LaPmO2Cl2 in P4mm, tetragonal by DFT (r2SCAN) (remark: 4f levels left out) → energy above hull (E_hull) 5 meV/atom, theoretical density 5.66 g/cc
Y4HfP5 in I4/mmm, tetragonal by DFT (r2SCAN) → stiffness matrix element C11 189 GPa, stiffness matrix element C12 79.0 GPa, stiffness matrix element C13 31.6 GPa, stiffness matrix element C33 237 GPa, stiffness matrix element C44 56.3 GPa, stiffness matrix element C66 101 GPa
MgNiAl4 in Cmcm, orthorhombic by DFT (r2SCAN) → orbital-resolved DOS at EF for Ni 3d (eV⁻¹ per Ni atom) 0.24, orbital-resolved DOS at EF for Al 3p (eV⁻¹ per Al atom) 0.27
NbPd6Bi in P4/mmm, tetragonal by DFT (r2SCAN) → stiffness matrix element C11 224 GPa, stiffness matrix element C12 142 GPa, stiffness matrix element C13 128 GPa, stiffness matrix element C33 203 GPa, stiffness matrix element C44 34.6 GPa, stiffness matrix element C66 87.3 GPa
Ba3Fe2ZrO9 in P-3m1, trigonal by r²SCAN+U → N(EF) 0.082 per eV per atom
Y2MnSbO7 in Imma, orthorhombic by r²SCAN+U → effective mass of electrons 1.20 m₀
langbeinite-type Rb2Cd2Be3F12 by r²SCAN shifted to the HSE06 gap → static refractive index n(0) 1.41, optical dielectric constant 1.98, real part of the complex refractive index at 589 nm 1.41, Abbe number 100, photon energy hν at the 1 per micron onset of direct absorption 8.16 eV, theoretical offset of the absorption onset above the band gap 0.59 eV
Ca3P in P21/m, monoclinic by r²SCAN+rVV10 (remark: metallic, and in good metals electrons carry most of the heat) → ratio of bulk modulus to shear modulus 1.61, longitudinal wave velocity 5.05 km/s, transverse wave speed cT 2.95 km/s, average sound velocity 3.27 km/s, T_Debye 304 K, minimum lattice thermal conductivity κ_min 0.59 W/(m K)
Ca2PdAuP2 in P-6m2, hexagonal by DFT (r2SCAN) → mean Bader charge on calcium atoms 1.47 e, mean Bader charge on palladium atoms -0.60 e, mean Bader charge on gold atoms -0.66 e, mean Bader charge on phosphorus atoms -0.84 e
MnHfN2 in I41/amd, tetragonal by hybrid DFT (HSE06) → theoretical energy band gap 0.00 eV
Mn3SnO8 in R-3m, rhombohedral by r²SCAN+U → effective mass of electrons 2.20 m₀
MgZr2Zn in P4mm, tetragonal by DFT (r2SCAN) → 450 nm reflectance 55 %, 550 nm reflectance 56 %, 633 nm reflectance 58 %, 650 nm reflectance 58 %
C32H28Cl2CuN4 in P-1, triclinic by r²SCAN+rVV10 → splitting between the top valence band and the next same-spin band 0.19 eV, energy distance to the opposite-spin VBM 0.20 eV
GdGeSbO6 in P312, trigonal by DFT (r2SCAN) → net magnetization 0.78 Bohr magnetons per atom
LaYAuSi3 in Fmmm, orthorhombic by DFT (r2SCAN) → mean Bader charge on lanthanum atoms 1.44 e, mean Bader charge on yttrium atoms 1.74 e, mean Bader charge on gold atoms -1.77 e, mean Bader charge on silicon atoms -0.47 e
potassium Kurrol's salt (KPO3) in P21/c by r²SCAN shifted to the HSE06 gap → static refractive index n(0) 1.50, optical dielectric constant 2.25, real part of the complex refractive index at 589 nm 1.51, double refraction at long wavelengths 0.030, birefringence at 589 nm 0.031, Abbe number 82 [measured: KPO3 (amorphous): refractive index = 1.474 (at 546.1 nm)]